Simulation summary

InGa2AlO6 [R-3, #148] (-0.75% biaxial strain parallel to (0001)) was studied in r2SCAN+D3(BJ)-ATM, where its minimum optical phonon frequency ω_min at the Γ point (imaginary modes negative) equals 115.9 cm^-1, its one-third of the trace of the high-frequency dielectric tensor equals 3.682, its orientationally averaged refractive index in the long-wavelength limit equals 1.919 and its optical anisotropy Δn (ne − no) equals -0.145.